Relaxed structures from a DFT study of interstitial O near the interface of SiO2 on Si0.75Ge0.25(001) strained to Si

They can include metastable forms and reference structures, such as a clean host or a free molecule. Learned potentials proposed many of the starting structures, and made any amorphous part.

A periodic cell (Ge20H6O70Si113, charge -2), relaxed in r2SCAN:
209
Lattice="10.8886 0 0 0 10.8886 0 0.5327 0.1803 30.2467" pbc="T T T"
O 2.821 8.224 0.124
O 8.333 2.737 0.237
Si 1.67 7.137 0.617
Si 3.938 9.336 0.649
Si 1.296 1.306 0.727
Si 4.398 4.126 0.675
Si 7.263 1.599 0.787
Si 7.466 7.403 0.791
Si 9.149 9.115 0.767
Si 9.442 3.792 0.875
Si 2.813 5.439 1.856
Si 2.835 0.057 1.978
Si 8.33 5.54 1.985
Si 0.098 8.226 1.982
Si 5.58 8.229 1.951
Si 5.688 2.789 2.073
Si 8.3 10.866 2.097
Si 0.05 2.616 2.191
Si 4.215 1.429 3.331
Si 1.51 4.085 3.317
Si 4.199 6.81 3.263
Si 7.009 4.174 3.41
Si 9.703 6.832 3.386
Si 1.478 9.574 3.351
Si 6.86 9.572 3.41
Si 9.605 1.299 3.532
Si 2.87 8.193 4.646
Si 2.88 2.784 4.698
Ge 5.526 5.469 4.739
Si 8.301 8.211 4.691
Ge 5.502 0.034 4.785
Si 8.306 2.78 4.775
Ge 0.133 5.418 4.756
Ge 0.119 10.837 4.842
Ge 1.523 1.424 6.145
Ge 1.536 6.853 6.126
Ge 6.949 6.872 6.137
Si 4.145 9.514 6.136
Ge 6.927 1.433 6.174
Si 4.185 4.098 6.153
Si 9.653 4.072 6.18
Si 9.6 9.489 6.184
Si 11.001 2.741 7.543
Si 5.53 2.776 7.538
Si 8.292 5.441 7.5
Si 2.863 5.452 7.529
Si 5.527 8.21 7.51
Si 10.986 8.165 7.513
Si 2.836 10.881 7.513
Si 8.284 10.893 7.528
Si 4.165 1.398 8.85
Si 9.622 1.39 8.891
Si 1.506 4.078 8.875
Si 6.944 4.1 8.875
Si 9.629 6.809 8.859
Si 4.188 6.854 8.887
Si 1.469 9.524 8.86
Si 6.906 9.544 8.872
Si 2.861 2.745 10.246
Ge 10.978 5.407 10.238
Si 2.833 8.216 10.24
Si 8.277 8.172 10.187
Ge 5.499 10.915 10.236
Si 8.29 2.766 10.254
Ge 5.549 5.446 10.259
Ge 10.97 10.863 10.264
Ge 1.49 6.808 11.637
Si 9.565 9.479 11.616
Ge 1.51 1.38 11.661
Ge 6.87 1.442 11.655
Si 4.19 4.078 11.662
Si 9.646 4.063 11.684
Ge 6.96 6.844 11.671
Si 4.134 9.581 11.657
Si 8.199 10.844 12.922
Si 11.017 2.723 13.037
Si 2.869 5.426 13.022
Si 10.903 8.117 12.963
Si 5.522 8.246 12.957
Si 5.499 2.791 13.114
Si 8.321 5.426 13.056
Si 2.835 10.906 13.113
Si 9.576 1.275 14.218
Si 4.22 6.885 14.306
Si 1.382 9.432 14.282
Si 1.549 4.061 14.398
Si 6.964 4.114 14.443
Si 6.846 9.572 14.359
Si 4.156 1.45 14.526
Si 9.634 6.801 14.45
Si 2.775 8.157 15.65
Si 10.855 10.74 15.565
Si 8.352 2.638 15.665
Ge 5.717 5.705 15.737
Si 8.273 8.278 15.689
Ge 11.079 5.428 15.799
Si 3.018 2.985 15.949
Ge 5.556 10.95 15.867
O 1 0.92 16.268
Si 10.038 3.635 16.943
Si 3.808 9.743 16.997
Si 7.288 1.165 17.145
Si 4.229 4.605 17.088
Si 1.824 6.58 17.104
Si 9.392 9.738 17.086
Ge 6.671 7.421 17.211
Si 0.768 2.029 17.42
O 2.284 2.625 17.442
O 3.039 5.611 17.644
H 2.838 10.698 17.589
O 8.345 10.891 17.658
H 9.575 3.989 18.294
O 5.1 4.064 18.37
O 1.145 7.248 18.431
O 9.941 8.886 18.391
O 6.824 2.04 18.453
Si 5.141 8.718 18.519
O 11.196 1.228 18.761
O 7.282 6.97 18.883
Si 6.365 3.429 19.15
Si 10.66 7.651 19.169
O 7.629 4.441 19.318
O 9.736 6.314 19.295
O 5.858 9.927 19.392
Si 8.19 5.938 19.68
O 4.589 7.657 19.651
Si 10.932 1.281 20.346
O 5.837 3.074 20.629
O 11.074 8.193 20.645
O 9.346 1.236 20.728
O 0.681 2.656 20.878
Si 5.649 10.415 20.922
O 0.709 10.831 20.997
O 4.614 0.759 21.065
O 3.261 2.968 21.268
O 8.121 6.123 21.297
Si 4.619 7.662 21.269
Si 4.709 2.319 21.49
O 7.052 10.941 21.496
O 1.646 5.005 21.629
Si 10.937 9.478 21.609
Si 8.595 0.297 21.823
Si 1.788 3.382 21.792
O 3.119 7.29 21.754
O 5.056 9.152 21.76
O 5.64 6.592 21.919
O 9.355 9.757 21.851
Si 7.05 6.051 22.499
Si 2.383 6.104 22.56
O 5.19 2.474 23.033
O 6.927 4.514 22.998
O 0.757 9.18 23.027
O 8.701 0.997 23.271
O 1.487 2.875 23.295
O 3.525 5.281 23.365
O 1.363 6.715 23.648
O 7.51 6.967 23.76
Si 6.146 3.437 23.917
H 1.894 3.304 24.056
Si 0.609 8.046 24.168
O 9.949 7.686 24.375
Si 8.094 1.19 24.75
O 7.158 2.508 24.76
Si 3.896 5.118 24.921
O 5.254 4.261 24.982
Si 8.545 7.208 24.985
O 7.235 10.753 25.151
O 2.658 4.271 25.542
O 1.234 8.567 25.549
O 4.082 6.572 25.579
O 9.341 1.447 25.745
O 8.742 5.803 25.774
O 8.011 8.367 25.992
O 5.474 8.823 25.982
H 2.751 10.547 25.961
Si 6.916 9.552 26.203
O 0.745 2.713 26.418
Si 2.089 9.422 26.632
Si 4.55 7.673 26.677
Si 10.145 2.244 26.898
Si 2.016 3.601 26.872
O 9.332 3.61 27.24
O 3.226 8.415 27.242
Si 8.972 5.195 27.262
O 3.136 2.661 27.547
O 5.297 4.192 27.679
O 6.938 10.228 27.673
O 5.388 6.864 27.806
O 1.093 9.998 27.764
O 1.631 4.807 27.856
O 10.19 6.039 27.938
O 5.369 1.479 27.978
O 10.333 1.195 28.114
O 7.6 5.397 28.078
Si 4.572 2.856 28.269
Si 6.021 5.477 28.379
Si 6.154 0.274 28.75
Si 0.582 5.564 28.83
Si 11.03 10.784 28.819
O 9.934 9.756 29.419
O 1.384 6.78 29.518
O 5.102 10.226 29.541
H 7.704 7.345 29.603
O 7.221 0.99 29.711
O 4.408 3.153 29.848
O 10.914 4.489 29.879
H 2.331 2.441 29.979
O 5.771 5.384 29.973
O 0.991 0.373 30.094

A periodic cell (Ge20H6O70Si113, charge +1, net moment 1 μB), relaxed in HSE06:
209
Lattice="10.8886 0 0 0 10.8886 0 0.5327 0.1803 30.2467" pbc="T T T"
O 2.83 8.19 0.195
O 8.331 2.717 0.285
Si 1.673 7.098 0.631
Si 1.289 1.243 0.73
Si 4.401 4.124 0.681
Si 3.94 9.316 0.669
Si 7.253 1.574 0.785
Si 7.465 7.367 0.786
Si 9.152 9.092 0.769
Si 9.455 3.768 0.877
Si 2.819 5.419 1.879
Si 2.829 0.024 2.004
Si 8.331 5.516 1.989
Si 0.103 8.196 1.983
Si 5.593 8.193 1.955
Si 5.685 2.765 2.073
Si 8.296 10.846 2.097
Si 0.061 2.583 2.192
Si 4.222 1.395 3.334
Si 1.51 4.056 3.322
Si 4.213 6.773 3.269
Si 7.008 4.142 3.404
Si 9.712 6.798 3.381
Si 1.476 9.538 3.36
Si 6.863 9.544 3.405
Si 9.618 1.262 3.523
Si 2.886 2.753 4.706
Ge 5.539 5.436 4.737
Si 2.882 8.161 4.656
Si 8.309 8.184 4.695
Si 8.321 2.746 4.772
Ge 0.149 5.396 4.754
Ge 0.126 10.807 4.84
Ge 5.519 10.899 4.784
Ge 1.527 1.386 6.131
Si 4.199 4.067 6.144
Ge 1.546 6.818 6.118
Ge 6.955 6.833 6.114
Si 4.169 9.486 6.129
Ge 6.941 1.399 6.162
Si 9.67 4.047 6.164
Si 9.615 9.463 6.18
Si 0.136 2.715 7.532
Si 5.555 2.746 7.526
Si 2.88 5.433 7.522
Si 8.306 5.424 7.481
Si 11.012 8.14 7.507
Si 5.563 8.176 7.502
Si 2.853 10.86 7.498
Si 8.302 10.874 7.524
Si 4.191 1.361 8.83
Si 9.648 6.78 8.837
Si 1.494 9.501 8.847
Si 9.65 1.359 8.881
Si 1.525 4.053 8.861
Si 6.956 4.084 8.854
Si 4.221 6.816 8.875
Si 6.935 9.514 8.863
Si 2.89 2.713 10.225
Si 8.305 2.749 10.226
Ge 10.999 5.395 10.209
Si 2.874 8.194 10.224
Si 8.319 8.153 10.189
Ge 5.523 10.875 10.214
Ge 11.018 10.851 10.247
Ge 5.577 5.419 10.258
Ge 1.551 1.35 11.643
Ge 6.891 1.403 11.601
Si 4.221 4.029 11.645
Si 9.664 4.051 11.636
Ge 1.522 6.782 11.585
Ge 6.971 6.834 11.646
Si 9.644 9.459 11.602
Si 4.168 9.555 11.652
Si 8.257 10.85 12.866
Si 11.041 2.706 12.977
Si 2.865 5.386 12.967
Si 8.341 5.427 13.005
Si 11.03 8.124 12.965
Si 5.55 8.222 12.969
Si 5.516 2.696 13.092
Si 2.871 10.888 13.114
Si 9.633 1.271 14.174
Si 1.539 4.023 14.347
Si 7.014 4.028 14.33
Si 4.179 6.839 14.256
Si 6.904 9.605 14.304
Si 9.724 6.768 14.355
Si 1.489 9.43 14.364
Si 4.171 1.375 14.573
Si 8.459 8.344 15.54
Si 8.41 2.645 15.604
Ge 5.626 5.49 15.581
Si 10.915 10.782 15.555
Ge 11.094 5.397 15.739
Si 2.882 8.121 15.754
Si 2.952 2.931 15.923
Ge 5.635 10.907 15.909
O 1.016 0.937 16.332
Ge 6.602 7.419 16.522
Si 10.021 3.67 16.942
Si 7.319 1.256 17.11
Si 4.1 4.566 17.057
Si 1.754 6.567 17.101
Si 9.411 9.842 17.054
Si 4.311 9.346 17.175
O 2.249 2.662 17.441
Si 0.738 2.053 17.478
O 2.982 5.616 17.633
O 8.348 10.961 17.616
H 3.405 10.2 18.021
H 9.464 4.117 18.235
O 4.92 3.969 18.314
O 9.992 9.047 18.345
O 6.896 2.214 18.369
O 0.929 7.124 18.389
O 6.834 7.381 18.71
O 11.12 1.282 18.802
Si 5.513 8.408 18.999
Si 6.272 3.539 19.064
O 7.313 4.804 19.061
O 9.305 6.625 19.129
Si 10.514 7.726 19.119
Si 7.791 6.266 19.557
O 6.02 9.78 19.703
O 4.66 7.547 20.061
Si 10.894 1.276 20.404
O 5.859 3.187 20.567
O 10.958 8.165 20.601
O 9.314 1.241 20.818
O 0.693 2.625 20.928
O 4.672 0.859 21
O 0.656 10.785 20.966
O 7.651 6.419 21.144
Si 5.635 10.467 21.135
O 3.275 3.049 21.213
Si 4.73 2.421 21.44
Si 10.879 9.443 21.595
O 1.574 4.997 21.713
Si 4.491 7.765 21.667
Si 1.805 3.375 21.821
O 7.015 10.991 21.754
Si 8.596 0.296 21.938
O 9.304 9.733 21.851
O 2.972 7.353 21.975
O 4.864 9.315 21.985
O 5.492 6.809 22.485
Si 6.977 6.194 22.611
Si 2.264 6.085 22.693
O 5.223 2.583 22.967
O 6.956 4.621 22.981
O 0.731 9.114 22.973
O 1.593 2.792 23.304
O 8.816 0.943 23.388
O 3.43 5.254 23.435
O 7.758 7.022 23.74
O 1.232 6.67 23.779
Si 6.184 3.507 23.883
H 2.002 3.205 24.07
Si 0.651 8.112 24.234
O 7.186 2.537 24.683
O 10.024 7.883 24.665
Si 8.083 1.196 24.8
O 5.293 4.312 24.96
Si 3.892 5.1 24.967
Si 8.615 7.274 25.087
O 7.176 10.785 25.186
O 1.462 8.746 25.451
O 2.709 4.186 25.59
O 4.039 6.55 25.639
O 8.781 5.847 25.838
O 9.262 1.451 25.863
O 5.422 8.822 25.988
O 7.937 8.379 26.053
Si 6.852 9.568 26.218
H 2.893 10.678 26.21
O 0.724 2.682 26.439
Si 4.524 7.667 26.709
Si 2.171 9.497 26.693
Si 1.99 3.569 26.896
Si 10.131 2.245 26.957
O 9.356 3.631 27.304
Si 8.965 5.205 27.313
O 3.228 8.417 27.319
O 3.075 2.643 27.641
O 5.242 4.189 27.707
O 6.872 10.226 27.694
O 1.577 4.807 27.828
O 5.379 6.862 27.831
O 1.061 9.971 27.771
O 5.334 1.488 28.024
O 7.568 5.37 28.091
O 10.145 6.052 28.05
O 10.344 1.202 28.18
Si 4.528 2.856 28.306
Si 5.994 5.468 28.383
Si 6.119 0.278 28.767
Si 0.574 5.545 28.848
Si 11.019 10.76 28.83
O 9.919 9.733 29.438
O 1.401 6.737 29.549
H 7.72 7.313 29.599
O 5.083 10.239 29.592
O 7.205 0.973 29.727
O 4.382 3.153 29.89
O 10.955 4.458 29.917
H 2.358 2.36 29.992
O 5.762 5.379 29.988
O 0.977 0.302 30.133

A periodic cell (Ge20H6O70Si113), relaxed in HSE06:
209
Lattice="10.8886 0 0 0 10.8886 0 0.5327 0.1803 30.2467" pbc="T T T"
O 2.818 8.217 0.191
O 8.31 2.74 0.283
Si 1.675 7.114 0.632
Si 1.267 1.258 0.708
Si 4.383 4.099 0.657
Si 3.935 9.337 0.662
Si 7.245 1.581 0.776
Si 7.44 7.384 0.782
Si 9.144 9.086 0.761
Si 9.425 3.785 0.907
Si 2.813 5.424 1.859
Si 2.812 0.053 1.986
Si 8.292 5.538 1.995
Si 0.087 8.203 1.982
Si 5.573 8.216 1.955
Si 5.658 2.759 2.062
Si 8.29 10.855 2.079
Si 0.042 2.591 2.19
Si 4.187 1.421 3.333
Si 1.481 4.085 3.306
Si 4.184 6.796 3.256
Si 1.444 9.573 3.341
Si 6.958 4.168 3.393
Si 9.674 6.826 3.381
Si 6.839 9.581 3.392
Si 9.588 1.282 3.518
Si 2.845 8.194 4.632
Si 2.852 2.791 4.698
Ge 0.118 5.428 4.742
Ge 5.5 5.472 4.732
Si 8.274 8.224 4.69
Ge 5.491 0.046 4.773
Si 8.283 2.779 4.751
Ge 0.097 10.837 4.835
Ge 1.481 1.436 6.121
Si 4.151 4.118 6.14
Si 9.623 4.091 6.143
Ge 1.5 6.869 6.102
Ge 6.901 6.889 6.106
Si 4.122 9.53 6.102
Ge 6.898 1.452 6.15
Si 9.57 9.511 6.177
Si 8.255 0.045 7.515
Si 5.513 2.804 7.515
Si 10.972 2.769 7.517
Si 2.83 5.492 7.511
Si 8.26 5.48 7.455
Si 5.5 8.238 7.49
Si 10.967 8.191 7.497
Si 2.813 10.909 7.474
Si 4.14 1.418 8.804
Si 1.463 4.119 8.843
Si 6.906 4.161 8.837
Si 9.59 6.835 8.816
Si 1.442 9.569 8.826
Si 6.866 9.588 8.844
Si 9.592 1.429 8.874
Si 4.151 6.892 8.868
Si 8.25 8.219 10.148
Ge 5.471 0.074 10.211
Si 2.836 2.776 10.186
Si 8.254 2.837 10.217
Ge 5.528 5.51 10.232
Ge 10.931 5.454 10.198
Si 2.791 8.264 10.225
Ge 10.971 10.924 10.226
Si 9.56 9.541 11.546
Ge 1.49 1.442 11.622
Ge 6.823 1.529 11.593
Si 4.154 4.118 11.585
Ge 1.404 6.866 11.587
Ge 6.918 6.921 11.635
Si 4.099 9.638 11.628
Si 9.605 4.127 11.656
Si 8.212 10.961 12.804
Si 2.786 5.453 12.903
Si 5.494 8.325 12.939
Si 10.996 2.786 12.996
Si 8.279 5.518 13.015
Si 10.858 8.188 12.955
Si 2.802 0.093 13.085
Si 5.459 2.862 13.073
Si 9.572 1.339 14.17
Si 4.114 6.889 14.153
Si 6.857 9.754 14.228
Si 1.349 9.52 14.258
Si 1.484 4.143 14.358
Si 6.927 4.196 14.385
Si 9.542 6.897 14.442
Si 4.097 1.54 14.498
Si 2.759 8.192 15.542
Si 8.356 2.742 15.576
Ge 5.575 5.74 15.619
Si 8.133 8.413 15.625
Si 10.81 10.794 15.561
Ge 5.601 0.237 15.775
Ge 11.022 5.518 15.752
Si 2.939 3.06 15.926
O 0.957 0.923 16.317
Si 4.419 9.307 16.688
Ge 6.224 7.717 16.823
Si 10.005 3.712 16.908
Si 1.774 6.676 17.043
Si 7.306 1.341 17.103
Si 4.139 4.681 17.06
Si 9.292 9.811 17.06
Si 0.714 2.069 17.434
O 2.22 2.681 17.403
O 8.318 0.143 17.611
O 2.963 5.696 17.597
H 3.934 9.569 18.069
H 9.438 4.101 18.213
O 5.009 4.152 18.331
O 1.04 7.339 18.329
O 9.835 8.942 18.343
O 6.904 2.315 18.357
O 11.131 1.304 18.779
Si 6.324 3.636 19.11
Si 10.596 7.741 19.137
Si 6.171 8.107 19.109
O 7.42 4.848 19.249
O 9.672 6.403 19.334
O 6.107 9.711 19.473
O 4.876 7.428 19.836
O 7.465 7.502 19.859
Si 8.215 6.079 19.983
Si 10.939 1.325 20.379
O 5.856 3.172 20.576
O 11.076 8.282 20.579
O 9.368 1.277 20.803
O 4.76 0.746 20.869
O 0.725 2.688 20.875
Si 5.752 10.358 20.927
O 0.74 10.875 20.995
O 3.312 2.889 21.245
Si 4.788 2.284 21.405
Si 4.743 7.599 21.445
O 1.737 4.98 21.645
O 8.275 5.789 21.57
Si 10.98 9.519 21.605
O 7.099 10.934 21.579
Si 1.863 3.356 21.794
O 3.219 7.256 21.83
O 5.099 9.15 21.805
Si 8.636 0.318 21.894
O 9.413 9.792 21.902
O 5.777 6.59 22.17
Si 2.439 6.075 22.599
Si 7.148 5.944 22.728
O 5.28 2.359 22.946
O 0.818 9.156 22.991
O 8.733 1.008 23.343
O 1.567 2.825 23.285
O 6.905 4.454 23.277
O 3.559 5.24 23.413
O 1.401 6.705 23.655
O 7.655 6.927 23.902
Si 6.086 3.277 24.004
H 1.869 3.299 24.063
Si 0.701 8.065 24.173
O 10.06 7.732 24.514
Si 8.097 1.108 24.814
O 7.062 2.339 24.872
Si 3.866 5.021 24.969
O 5.074 3.972 25.05
Si 8.683 7.185 25.113
O 7.324 10.615 25.177
O 1.403 8.638 25.491
O 2.537 4.309 25.563
O 4.179 6.443 25.647
O 9.316 1.412 25.824
O 8.889 5.754 25.848
O 5.547 8.716 25.997
O 8.095 8.291 26.149
H 2.882 10.588 26.129
Si 6.972 9.459 26.254
O 0.74 2.65 26.459
Si 4.605 7.594 26.702
Si 2.188 9.415 26.668
Si 1.991 3.568 26.887
Si 10.15 2.19 26.953
O 9.372 3.561 27.349
Si 9.023 5.145 27.334
O 3.288 8.354 27.255
O 3.163 2.657 27.507
O 5.351 4.16 27.71
O 6.919 10.187 27.702
O 1.133 9.915 27.795
O 1.625 4.725 27.935
O 5.422 6.83 27.877
O 5.36 1.458 28.003
O 10.204 6.007 28.047
O 7.637 5.369 28.116
O 10.364 1.126 28.155
Si 4.576 2.844 28.257
Si 6.062 5.442 28.41
Si 6.147 0.253 28.751
Si 11.053 10.703 28.823
Si 0.609 5.526 28.886
O 9.942 9.684 29.422
O 1.423 6.751 29.54
H 7.691 7.34 29.594
O 5.098 10.229 29.576
O 7.218 0.97 29.713
O 4.357 3.155 29.835
H 2.308 2.365 29.941
O 10.955 4.492 29.983
O 5.806 5.34 30.008
O 0.976 0.281 30.136

A periodic cell (Ge20H6O70Si113, charge -1, net moment 1 μB), relaxed in HSE06:
209
Lattice="10.8886 0 0 0 10.8886 0 0.5327 0.1803 30.2467" pbc="T T T"
O 2.824 8.205 0.185
O 8.319 2.731 0.284
Si 1.676 7.108 0.63
Si 1.273 1.259 0.711
Si 4.389 4.107 0.658
Si 3.938 9.329 0.662
Si 7.249 1.577 0.781
Si 7.454 7.38 0.786
Si 9.153 9.091 0.764
Si 9.434 3.78 0.901
Si 2.819 5.422 1.866
Si 2.816 0.043 1.986
Si 8.308 5.531 1.998
Si 0.099 8.2 1.984
Si 5.583 8.21 1.956
Si 5.667 2.762 2.063
Si 8.295 10.853 2.088
Si 0.051 2.59 2.193
Si 4.202 1.409 3.333
Si 1.496 4.076 3.316
Si 4.199 6.789 3.263
Si 6.977 4.157 3.399
Si 9.694 6.816 3.385
Si 1.461 9.561 3.351
Si 6.852 9.568 3.401
Si 9.603 1.276 3.523
Si 2.866 8.185 4.648
Si 2.87 2.778 4.704
Ge 5.52 5.461 4.738
Si 8.294 8.21 4.697
Ge 5.505 0.035 4.782
Si 8.301 2.768 4.764
Ge 0.137 5.419 4.754
Ge 0.114 10.828 4.841
Ge 1.505 1.419 6.131
Si 4.175 4.1 6.146
Ge 1.526 6.853 6.117
Ge 6.931 6.866 6.114
Si 4.147 9.516 6.124
Ge 6.92 1.433 6.164
Si 9.647 4.076 6.159
Si 9.595 9.495 6.183
Si 5.537 2.787 7.528
Si 11.001 2.751 7.531
Si 2.859 5.471 7.524
Si 8.286 5.46 7.478
Si 5.539 8.214 7.5
Si 10.992 8.177 7.51
Si 2.834 10.897 7.496
Si 8.284 10.913 7.528
Si 4.166 1.408 8.827
Si 9.621 6.82 8.835
Si 1.467 9.548 8.849
Si 9.626 1.405 8.888
Si 1.495 4.097 8.86
Si 6.934 4.131 8.859
Si 4.196 6.861 8.878
Si 6.905 9.558 8.859
Si 2.865 2.764 10.223
Si 8.284 2.799 10.237
Ge 10.969 5.438 10.211
Si 2.845 8.241 10.225
Si 8.29 8.199 10.183
Ge 5.501 10.932 10.211
Ge 5.559 5.476 10.263
Ge 10.994 10.901 10.258
Ge 6.86 1.464 11.606
Si 4.191 4.09 11.641
Ge 1.479 6.838 11.583
Si 9.6 9.515 11.6
Si 4.14 9.614 11.643
Ge 1.529 1.409 11.653
Si 9.639 4.104 11.658
Ge 6.953 6.892 11.658
Si 8.208 10.898 12.875
Si 11.025 2.763 13.002
Si 2.839 5.46 12.96
Si 8.321 5.486 13.03
Si 10.976 8.174 12.957
Si 5.527 8.301 12.958
Si 5.493 2.77 13.087
Si 2.849 10.947 13.12
Si 9.59 1.324 14.174
Si 4.144 6.933 14.226
Si 1.443 9.48 14.336
Si 6.856 9.673 14.326
Si 1.528 4.106 14.365
Si 6.941 4.13 14.351
Si 9.654 6.879 14.39
Si 4.162 1.445 14.57
Si 10.856 10.8 15.55
Si 8.367 2.719 15.589
Ge 5.634 5.699 15.555
Si 8.269 8.346 15.594
Ge 11.069 5.494 15.744
Si 2.885 8.236 15.718
Si 2.977 3.017 15.934
Ge 5.584 10.967 15.931
O 0.966 0.981 16.285
Si 9.999 3.733 16.916
Si 4.179 4.665 17.021
Ge 6.963 7.036 16.996
Si 9.348 9.821 17.038
Si 7.312 1.315 17.118
Si 1.798 6.65 17.062
Si 4.317 9.372 17.197
Si 0.72 2.097 17.432
O 2.233 2.693 17.413
O 8.361 0.135 17.6
O 2.989 5.653 17.582
H 3.367 10.23 17.984
H 9.432 4.155 18.212
O 5.034 4.124 18.294
O 9.933 9.008 18.334
O 6.952 2.317 18.374
O 1.012 7.234 18.362
O 11.144 1.307 18.768
Si 5.904 8.212 18.843
Si 6.335 3.635 19.111
Si 10.587 7.755 19.133
O 7.386 4.865 19.312
O 9.534 6.532 19.322
O 6.023 9.799 19.4
O 4.698 7.485 19.73
O 7.193 7.594 19.787
Si 8.05 6.24 19.931
Si 10.92 1.326 20.361
O 5.824 3.162 20.562
O 11.094 8.282 20.579
O 9.344 1.269 20.771
O 4.712 0.759 20.895
O 0.684 2.694 20.877
Si 5.711 10.37 20.877
O 0.722 10.887 20.999
O 3.276 2.912 21.243
Si 4.676 7.626 21.339
Si 4.751 2.298 21.397
O 8.203 5.989 21.533
O 7.066 10.932 21.547
O 1.695 4.995 21.628
Si 10.963 9.523 21.591
O 5.057 9.158 21.746
Si 1.824 3.372 21.782
O 3.161 7.285 21.802
Si 8.604 0.305 21.851
O 9.388 9.783 21.867
O 5.677 6.605 22.106
Si 2.401 6.099 22.569
Si 7.067 6.019 22.674
O 5.241 2.4 22.943
O 0.779 9.177 22.999
O 6.888 4.498 23.188
O 8.712 0.989 23.31
O 1.526 2.854 23.281
O 3.516 5.263 23.396
O 1.358 6.711 23.638
O 7.529 6.953 23.917
H 1.872 3.319 24.046
Si 6.086 3.334 23.95
Si 0.639 8.06 24.15
O 9.987 7.723 24.443
Si 8.079 1.139 24.773
O 7.078 2.4 24.813
Si 3.859 5.051 24.94
O 5.105 4.048 25.019
Si 8.614 7.205 25.076
O 7.279 10.67 25.178
O 1.305 8.6 25.508
O 2.559 4.3 25.558
O 4.143 6.477 25.627
O 9.303 1.435 25.789
O 8.849 5.787 25.835
O 5.52 8.75 26.001
H 2.807 10.567 26.044
O 8.071 8.331 26.121
Si 6.947 9.495 26.238
O 0.732 2.663 26.451
Si 2.131 9.407 26.634
Si 4.576 7.618 26.685
Si 10.133 2.206 26.925
Si 1.987 3.575 26.876
O 3.252 8.374 27.232
O 9.355 3.58 27.319
Si 9 5.165 27.312
O 3.143 2.659 27.524
O 5.328 4.169 27.703
O 6.913 10.202 27.699
O 1.112 9.938 27.781
O 1.614 4.744 27.91
O 5.391 6.841 27.859
O 5.351 1.466 28.008
O 10.186 6.013 28.039
O 10.334 1.139 28.13
O 7.614 5.381 28.102
Si 4.564 2.85 28.26
Si 6.039 5.456 28.394
Si 6.141 0.26 28.753
Si 11.035 10.727 28.809
Si 0.595 5.529 28.872
O 9.938 9.701 29.425
O 1.411 6.746 29.542
H 7.71 7.33 29.598
O 5.097 10.229 29.577
O 7.213 0.973 29.717
O 4.363 3.159 29.84
H 2.33 2.374 29.96
O 10.95 4.481 29.961
O 5.792 5.355 29.995
O 0.967 0.312 30.113
